Calculated properties

With r2SCAN, we obtain for the (Sc_Hf + Cu_i) complex in monoclinic HfO2 (charge -2, atom: O with 1 Cu at 2.00 Å, 2 Hf at 2.11 to 2.12 Å, 1 Sc at 2.12 Å and 1 O at 2.55 Å, 2.0 Å from the defect) a ground-state q_Bader(O) of -1.27 e and a defect-induced change in the Bader charge on oxygen of 0.03 e.

Calculations on a surface O atom (bonded to Si, and to O of the adsorbate; 2.2 Å below the adsorbate-free surface's top heavy atom) beside adsorbed atomic O on α-quartz SiO2(10-10) with 7.6 vicinal silanols per nm² (coverage 0.76 per nm²) with r²SCAN on r²SCAN+rVV10 geometries (remark: at best metastable, as a reacted form is lower; a bond of the surface opens; less sure, as electrons probably drifted into a level that the hole pulls down) yield a Bader charge of O with the core hole (hole charge included) of -0.46 e.

Calculations on the (Hf_Al + H_i) complex in α-Al2O3 (charge -2) with r2SCAN (remark: the vacancy's electrons may be shared out unevenly) yield a net Bader charge of one oxygen atom located 4.9 Å from the centre of the defect of -1.66 e.

Calculations on a surface O atom (bonded to H and Zr, and to In of the adsorbate; level with the adsorbate-free surface's top heavy atom) beside the adsorbed product of the step O-H* + InMe3 → O-InMe2* + CH4 on hydroxylated monoclinic ZrO2(-111), with 2.3 terminal OH, 2.3 bridging OH and 2.3 H2O per nm² (coverage 0.75 per nm²) with r²SCAN on r²SCAN+rVV10 geometries (remark: the product may have lower forms) yield a ground-state partial charge on O from Bader analysis of -1.33 e and a Bader charge of O with the core hole (hole charge included) of -0.86 e.

Calculations on a surface O atom (bonded to 2 La, and to Zr of the adsorbate; 0.1 Å below the adsorbate-free surface's top heavy atom) beside the adsorbed product of the step O-H* + O-Zr(C5H5)(NMe2)2* → (O)2Zr(C5H5)(NMe2)* + HNMe2 (earlier: ZrCp(NMe2)3 binds at O-H and loses NMe2 as HNMe2) on (0001)-oriented hexagonal La2O3 with a hydroxylated surface carrying 10.0 OH sites per nm² (coverage 0.83 per nm²) with r²SCAN on r²SCAN+rVV10 geometries (remark: one of several forms of this termination; the surface is metastable, as it has a lower form; the product may have lower forms; a little less sure, as it converged slowly) yield a Bader charge of O with the core hole (hole charge included) of -0.80 e.